Q: What does harmonic transition-state theory on RPBE//rev-vdW-DF2 give for the surface step Al(C₂H₅)₂(CH₃O)* → Al(C₂H₅)₂* + CH₃O* on Al-terminated ZrAl₃(110) with the D0₂₃ structure (remark: a reactant or product has no intact minimum)?
A: The base-10 logarithm of the forward reaction rate constant in s⁻¹ at 200 °C is 7.0, the base-10 logarithm of the forward reaction rate constant in s⁻¹ at 300 °C is 8.0, the base-10 logarithm of the forward reaction rate constant in s⁻¹ at 400 °C is 8.7 and the log10 of the reactive sticking coefficient at 300 °C is -3.9.

Task: estimate the harmonic transition-state theory on optB88-vdW//rev-vdW-DF2 result for the reaction Hf(CH3O)(MeCp)2N* + H* → Hf(MeCp)2N* + CH3OH* on Hf/N-terminated HfN(100) (remark: the same calculation in rev-vdW-DF2 missed its lab check on barriers; a much lower path may exist).
Answer: log10 of the forward rate constant in site⁻¹ s⁻¹ at 200 °C and unit coverages -18.1, log10 of the forward rate constant in site⁻¹ s⁻¹ at 300 °C and unit coverages -12.7 and log10 of the forward rate constant in site⁻¹ s⁻¹ at 400 °C and unit coverages -8.9

Q: What does harmonic transition-state theory on optB88-vdW//rev-vdW-DF2 give for boron-assisted abstraction MoO₂Cl₂* + B* → MoO₂Cl* + BCl* on Mo(321) precovered with 16.2 B per nm² (surface cell area 1.11 nm²) (remark: the same calculation in rev-vdW-DF2 missed its lab check on clean surfaces' barriers; it may split as it lands; the barrier may be far too high, as the path may not begin at the reactant's lowest pose; the surface itself rearranges; the layer rearranges into a higher form than its reference, and a lower one may exist; the search may have missed a lower arrangement of the layer; may be too fast, as any rise to the separated fragments isn't counted)?
A: The log10 of the forward rate constant in site⁻¹ s⁻¹ at 200 °C and unit coverages is -1.9, the log10 of the forward rate constant in site⁻¹ s⁻¹ at 300 °C and unit coverages is 0.7 and the log10 of the forward rate constant in site⁻¹ s⁻¹ at 400 °C and unit coverages is 2.5.

Task: estimate the harmonic transition-state theory on optB88-vdW//rev-vdW-DF2 result for the reaction Al(iPr-amd)(CH3)2* → Al(iPr-amd)(CH3)* + CH3* on Al/Cu-terminated η2-CuAl(001) (axes b < c < a) (iPr-amd: N,N'-diisopropylacetamidinate) (remark: the same calculation in rev-vdW-DF2 missed its lab check on barriers).
Answer: base-10 logarithm of the forward reaction rate constant in s⁻¹ at 200 °C 11.9, base-10 logarithm of the forward reaction rate constant in s⁻¹ at 300 °C 12.4, base-10 logarithm of the forward reaction rate constant in s⁻¹ at 400 °C 12.8, log10 of the backward rate constant in site⁻¹ s⁻¹ at 300 °C and unit coverages 3.4 and log10 of the reactive sticking coefficient at 300 °C 0.0

Q: What does harmonic transition-state theory on RPBE//rev-vdW-DF2 give for the decomposition of surface-bound Si₃H₈ to surface-bound SiH₃SiHSiH₃ and H on Si-terminated IrSi(011) (b < a < c) bearing an Cl precoverage of 8.9 per nm² (surface cell area 1.57 nm²) (remark: the reactant is unbound in this method, so this means little)?
A: The base-10 logarithm of the forward reaction rate constant in s⁻¹ at 200 °C is -10.9, the base-10 logarithm of the forward reaction rate constant in s⁻¹ at 300 °C is -7.3 and the base-10 logarithm of the forward reaction rate constant in s⁻¹ at 400 °C is -4.8.

Q: What does harmonic transition-state theory on rev-vdW-DF2 give for the elementary step (CH₃)₃CN* → CH₃C(CH₂)(CH₃)N* + H* on the Si termination of tetragonal MoSi₂(112) at 7.3 nm⁻² N precoverage (surface cell area 1.24 nm²) (remark: this method missed its lab check on clean surfaces' barriers; the surface itself rearranges; an adsorbed state may be short-lived; the layer has a lower arrangement that the search missed; may include a further rebuilding of the surface)?
A: The base-10 logarithm of the forward reaction rate constant in s⁻¹ at 200 °C is -4.6, the base-10 logarithm of the forward reaction rate constant in s⁻¹ at 300 °C is -1.6 and the base-10 logarithm of the forward reaction rate constant in s⁻¹ at 400 °C is 0.6.

Q: What does harmonic transition-state theory on optB88-vdW//rev-vdW-DF2 give for the reaction Si3H8* → SiH3SiH2SiH2* + H* on Si-terminated TaSi2(10-12) precovered with 6.5 I per nm² (1.53 nm² cell) (remark: the same calculation in rev-vdW-DF2 missed its lab check on clean surfaces' barriers; the surface itself rearranges; an adsorbed state may be short-lived; it may split as it lands; the search may have missed a lower arrangement of the layer; the barrier may be far too high, as the top wasn't joined to the reactant; no saddle, as the path falls straight to the products; further bonds break past the saddle)?
A: The base-10 logarithm of the forward reaction rate constant in s⁻¹ at 200 °C is -11.6, the base-10 logarithm of the forward reaction rate constant in s⁻¹ at 300 °C is -7.7 and the base-10 logarithm of the forward reaction rate constant in s⁻¹ at 400 °C is -5.0.

Task: estimate the harmonic transition-state theory on RPBE//rev-vdW-DF2 result for SiCl₂N(CH₃)₂* → SiClN(CH₃)₂* + Cl* on Co/Si-terminated CoSi₂(110).
Answer: base-10 logarithm of the forward reaction rate constant in s⁻¹ at 200 °C 11.2, base-10 logarithm of the forward reaction rate constant in s⁻¹ at 300 °C 11.6, base-10 logarithm of the forward reaction rate constant in s⁻¹ at 400 °C 12.0 and log10 of the backward rate constant in site⁻¹ s⁻¹ at 300 °C and unit coverages 13.1

Q: What does harmonic transition-state theory on RPBE//rev-vdW-DF2 give for the Langmuir–Hinshelwood step cyclo[CCHCH(O)CHCH](a) + O(a) → cyclo[CCCHCH(O)CH](a) + OH(a) over Rh(100)?
A: The log10 of the forward rate constant in site⁻¹ s⁻¹ at 200 °C and unit coverages is 0.8, the log10 of the forward rate constant in site⁻¹ s⁻¹ at 300 °C and unit coverages is 2.9, the log10 of the forward rate constant in site⁻¹ s⁻¹ at 400 °C and unit coverages is 4.3 and the log10 of the backward rate constant in site⁻¹ s⁻¹ at 300 °C and unit coverages is 3.2.

Task: estimate the harmonic transition-state theory on rev-vdW-DF2 result for the reaction Al(CH3)(Cp)* → Al(Cp)* + CH3* on Al/Co-terminated CoAl(110) (remark: this method missed its lab check on barriers; an adsorbate's ring lies on the surface, and has nearly left its metal).
Answer: base-10 logarithm of the forward reaction rate constant in s⁻¹ at 200 °C 1.1, base-10 logarithm of the forward reaction rate constant in s⁻¹ at 300 °C 2.9 and base-10 logarithm of the forward reaction rate constant in s⁻¹ at 400 °C 4.2

Q: What does harmonic transition-state theory on optB88-vdW//rev-vdW-DF2 give for the H-transfer step from adsorbed SiH₃ to the Pt(111) surface, SiH₃* → SiH₂* + H* (remark: the same calculation in rev-vdW-DF2 missed its lab check on barriers; the saddle is mainly another motion than the bond's breaking)?
A: The base-10 logarithm of the forward reaction rate constant in s⁻¹ at 200 °C is 11.8, the base-10 logarithm of the forward reaction rate constant in s⁻¹ at 300 °C is 11.9, the base-10 logarithm of the forward reaction rate constant in s⁻¹ at 400 °C is 11.9 and the log10 of the backward rate constant in site⁻¹ s⁻¹ at 300 °C and unit coverages is 4.4.

Q: What does harmonic transition-state theory on RPBE//rev-vdW-DF2 give for the reaction RuO4* → RuO3* + O* on Ru/Si-terminated CsCl-type RuSi(110) precovered with 12.3 O per nm² (0.97 nm² cell) (remark: the surface itself rearranges; the layer rearranges into a higher form than its reference, and a lower one may exist; an adsorbed state may be short-lived; the layer has a lower arrangement that the search missed; the barrier may be too high, as the path starts above the reactants' lowest state; the search may have missed a lower arrangement of the layer; may include a further rebuilding of the surface; an earlier saddle may be higher; may be too fast, as any rise to the separated fragments isn't counted)?
A: The base-10 logarithm of the forward reaction rate constant in s⁻¹ at 200 °C is 6.6, the base-10 logarithm of the forward reaction rate constant in s⁻¹ at 300 °C is 7.7 and the base-10 logarithm of the forward reaction rate constant in s⁻¹ at 400 °C is 8.5.

Task: estimate the harmonic transition-state theory on rev-vdW-DF2 result for the reaction CH3CH2CH2C* → CH3CH2CHC* + H* on Al/Ru-terminated RuAl(110) (remark: this method missed its lab check on barriers).
Answer: base-10 logarithm of the forward reaction rate constant in s⁻¹ at 200 °C 9.0, base-10 logarithm of the forward reaction rate constant in s⁻¹ at 300 °C 9.7, base-10 logarithm of the forward reaction rate constant in s⁻¹ at 400 °C 10.3 and log10 of the backward rate constant in site⁻¹ s⁻¹ at 300 °C and unit coverages 8.5

Q: What does harmonic transition-state theory on RPBE//rev-vdW-DF2 give for the CH₃CH₂CH₂CH₂* → CH₃CH₂CH₂CH* + H* step on the (101) face of Al/Cu-terminated θ-CuAl₂?
A: The base-10 logarithm of the forward reaction rate constant in s⁻¹ at 200 °C is -0.2, the base-10 logarithm of the forward reaction rate constant in s⁻¹ at 300 °C is 2.1, the base-10 logarithm of the forward reaction rate constant in s⁻¹ at 400 °C is 3.7 and the log10 of the backward rate constant in site⁻¹ s⁻¹ at 300 °C and unit coverages is 7.2.

Task: estimate the harmonic transition-state theory on rev-vdW-DF2 result for the reaction Ru(Me-amd)2(CO)2* → Ru(CH3NC(CH3)NCH2)(Me-amd)(CO)2* + H* on Ru(0001) precovered with 12.6 Si per nm² (1.59 nm² cell, Me-amd: N,N'-dimethylacetamidinate) (remark: this method missed its lab check on clean surfaces' barriers; the surface itself rearranges; an adsorbed state may be short-lived; the layer has a lower arrangement that the search missed; the search may have missed a lower arrangement of the layer).
Answer: base-10 logarithm of the forward reaction rate constant in s⁻¹ at 200 °C 7.2, base-10 logarithm of the forward reaction rate constant in s⁻¹ at 300 °C 8.0 and base-10 logarithm of the forward reaction rate constant in s⁻¹ at 400 °C 8.6

Q: What does harmonic transition-state theory on RPBE//rev-vdW-DF2 give for the reaction Ir(CH2CHCH2)3* → Ir(CH2CHCH2)2(CH2CCH2)* + H* on Ir(211) precovered with 2.2 CH2CHCH2 per nm² (1.82 nm² cell) (remark: may be too fast, as any rise to the separated fragments isn't counted; the reactant is unbound in this method, so this means little)?
A: The base-10 logarithm of the forward reaction rate constant in s⁻¹ at 200 °C is 3.8, the base-10 logarithm of the forward reaction rate constant in s⁻¹ at 300 °C is 5.4 and the base-10 logarithm of the forward reaction rate constant in s⁻¹ at 400 °C is 6.5.

Q: What does harmonic transition-state theory on RPBE//rev-vdW-DF2 give for the reaction ScCp3* → ScCp2* + (Cp)* on Sc/Si-terminated ScSi(010) (axes c < a < b) (remark: an adsorbate's ring lies on the surface, and has nearly left its metal; only an estimate, as no saddle converged)?
A: The base-10 logarithm of the forward reaction rate constant in s⁻¹ at 200 °C is 13.0, the base-10 logarithm of the forward reaction rate constant in s⁻¹ at 300 °C is 13.1 and the base-10 logarithm of the forward reaction rate constant in s⁻¹ at 400 °C is 13.1.

Q: What does harmonic transition-state theory on r2SCAN+rVV10//rev-vdW-DF2 give for CHC* → C2* + H* on Si/Ti-terminated Ti₅Si₃(0001) (remark: the same calculation in rev-vdW-DF2 missed its lab check on barriers; run without spin, with rev-vdW-DF2's change with spin added; the program warned about an electronic state)?
A: The base-10 logarithm of the forward reaction rate constant in s⁻¹ at 200 °C is 0.1, the base-10 logarithm of the forward reaction rate constant in s⁻¹ at 300 °C is 2.4 and the base-10 logarithm of the forward reaction rate constant in s⁻¹ at 400 °C is 4.0.

Task: estimate the harmonic transition-state theory on r2SCAN+rVV10//rev-vdW-DF2 result for CoH(PF₃)₄(ad) → Co(PF₃)₄(ad) + H(ad) on Co/Si-terminated CoSi(100) precovered with PF₃ at 2.6 × 10¹⁴ cm⁻² (surface cell area 1.56 nm²) (remark: the same calculation in rev-vdW-DF2 missed its lab check on clean surfaces' barriers; the energy of spin polarization is rev-vdW-DF2's; the slab's lower magnetic state isn't used; may be too fast, as any rise to the separated fragments isn't counted).
Answer: base-10 logarithm of the forward reaction rate constant in s⁻¹ at 200 °C 6.2, base-10 logarithm of the forward reaction rate constant in s⁻¹ at 300 °C 7.4 and base-10 logarithm of the forward reaction rate constant in s⁻¹ at 400 °C 8.3

Q: What does harmonic transition-state theory on optB88-vdW//rev-vdW-DF2 give for the reaction NiCp(NO)* → Ni(Cp)* + NO* on Ni/Si-terminated NiSi(111) precovered with 7.8 Ni per nm² (1.16 nm² cell) (remark: the same calculation in rev-vdW-DF2 missed its lab check on clean surfaces' barriers; may be too fast, as any rise to the separated fragments isn't counted)?
A: The base-10 logarithm of the forward reaction rate constant in s⁻¹ at 200 °C is 8.3, the base-10 logarithm of the forward reaction rate constant in s⁻¹ at 300 °C is 9.1, the base-10 logarithm of the forward reaction rate constant in s⁻¹ at 400 °C is 9.6 and the log10 of the reactive sticking coefficient at 300 °C is 0.0.

Task: estimate the harmonic transition-state theory on optB88-vdW//rev-vdW-DF2 result for IrCl(CO)₃(ad) → Ir(CO)₃(ad) + Cl(ad) on Al/Ir-terminated IrAl(110) precovered with CH₃ at 5.9 × 10¹⁴ cm⁻² (surface cell area 1.02 nm²) (remark: the same calculation in rev-vdW-DF2 missed its lab check on clean surfaces' barriers; the saddle has no imaginary mode on a rigid slab; may be too fast, as any rise to the separated fragments isn't counted).
Answer: base-10 logarithm of the forward reaction rate constant in s⁻¹ at 200 °C 9.4, base-10 logarithm of the forward reaction rate constant in s⁻¹ at 300 °C 9.9, base-10 logarithm of the forward reaction rate constant in s⁻¹ at 400 °C 10.3 and base-10 logarithm of the reaction probability per incident gas molecule at 300 °C, if not blocked by the layer 0.0

Q: What does harmonic transition-state theory on r2SCAN+rVV10//rev-vdW-DF2 give for CH₃CH(CH₂)CH₃ loss from adsorbed Al(CH₃CH(CH₂)CH₃)(Cp) to give Al(Cp)* + CH₃CH(CH₂)CH₃* on Al-terminated Ni₂Al₃(101̄1) (remark: the same calculation in rev-vdW-DF2 missed its lab check on barriers)?
A: The base-10 logarithm of the forward reaction rate constant in s⁻¹ at 200 °C is 7.3, the base-10 logarithm of the forward reaction rate constant in s⁻¹ at 300 °C is 8.3, the base-10 logarithm of the forward reaction rate constant in s⁻¹ at 400 °C is 9.1 and the log10 of the backward rate constant in site⁻¹ s⁻¹ at 300 °C and unit coverages is 4.1.

Q: What does harmonic transition-state theory on r2SCAN+rVV10//rev-vdW-DF2 give for the reaction NiCp(NO)* → Ni(cyclo[CCHCHCHCH])(NO)* + H* on Si-terminated NiSi2(111) precovered with 7.8 Cl per nm² (surface cell area 1.15 nm²) (remark: the same calculation in rev-vdW-DF2 missed its lab check on clean surfaces' barriers; an adsorbed state may be short-lived; the surface itself rearranges; the layer rearranges into a higher form than its reference, and a lower one may exist; may be too fast, as any rise to the separated fragments isn't counted)?
A: The base-10 logarithm of the forward reaction rate constant in s⁻¹ at 200 °C is -11.7, the base-10 logarithm of the forward reaction rate constant in s⁻¹ at 300 °C is -7.6 and the base-10 logarithm of the forward reaction rate constant in s⁻¹ at 400 °C is -4.7.

Q: What does harmonic transition-state theory on r2SCAN+rVV10//rev-vdW-DF2 give for the reaction Ti(NH2)Cp2* → Ti(NH2)(Cp)* + (Cp)* on N/Ti-terminated TiN(100) (remark: the same calculation in rev-vdW-DF2 missed its lab check on barriers)?
A: The base-10 logarithm of the forward reaction rate constant in s⁻¹ at 200 °C is 11.7, the base-10 logarithm of the forward reaction rate constant in s⁻¹ at 300 °C is 12.0, the base-10 logarithm of the forward reaction rate constant in s⁻¹ at 400 °C is 12.2 and the log10 of the backward rate constant in site⁻¹ s⁻¹ at 300 °C and unit coverages is 10.6.